amorphous InGaZnO4 of low density (5.24 g/cm³), O atom (bonded to 3 In; 3.78 Å from the defect) at interstitial H (charge -1; as H on metal; nearest metals Ga at 1.6 Å, In at 2.7 Å, Ga at 2.7 Å, Ga at 2.9 Å and Zn at 2.9 Å) / DFT-r2SCAN (remark: such values missed their lab check; a learned potential made the glass; usually not the lowest form at this charge) / electric quadrupole coupling constant C_Q of the O-17 nucleus: 5.36 MHz / η (EFG): 0.55